We ran DFT (PBEsol) on cubic K3ScF6 and found that its onset of strong absorption (10 per μm) is 7.454 eV, its reflectance at 589 nm is 3.616 %, its refractive index at 589 nm is 1.470, its extinction coefficient at 589 nm is 0.000, its refractive index at 193 nm is 1.703 and its extinction coefficient at 193 nm is 0.012. When Ba2Al3FeO8 (#143) is calculated with MACE-MPA-0 (machine-learned potential), the volume is 16 Å³ per atom. When TiCl2 (titanium(II) chloride) (#42) (under biaxial strain of +1% in the (010) plane) is calculated with DFT-LDA, the hole mass (harmonic mean over directions) is 1.200 m_e, the energy relative to the unstrained cell is 1.808 meV/atom and the mean in-plane stress, positive in tension is 1.845 GPa. When P2Se3 (P-3m1) (on the lattice of As2Se3) is calculated with rev-vdW-DF2, the shear modulus (Hill average) is 13.74 GPa, the Young's modulus (Hill average) is 32.46 GPa, the elastic constant C11 is 83.60 GPa, the elastic constant C12 is 15.01 GPa, the elastic constant C13 is 2.80 GPa and the elastic constant C33 is 10.71 GPa. When LaHgPb (#186) is calculated with HISS, the theoretical band gap is 0.0 eV. When NbPd2 (#71) is calculated with r2SCAN meta-GGA, the volume is 16 Å³ per atom. We ran DD-RSH-CAM on C4H20Cl6Ir2O6 (#2) (under 2 GPa pressure) and found that its theoretical band gap is 6.1 eV. When CsRbCdFeH6 (P3m1) (on the lattice of CsRbMgFeH6) is calculated with N12-SX, the theoretical smallest direct gap is 3.774 eV. We ran OFR2 on NbMoNi2Co4 (#65) and found that its density of states within about 0.2 eV of the Fermi level is 0.659 states/eV per atom, its spin polarisation near the Fermi level is -46.34 % and its largest spin moment on one atom is 0.197 μB. We ran HSE06 hybrid DFT on ordered YSi1.25Ge0.75 (#5) and found that its density of states within about 0.4 eV of the Fermi level is 0.303 states/eV per atom. When SeO (selenium monoxide) (#40) is calculated with r2SCAN-L, the hole mass (harmonic mean over directions) is 0.676 m_e. When CsHI2 (#140) is calculated with r2SCAN meta-GGA, the formation energy is -1.0 eV per atom.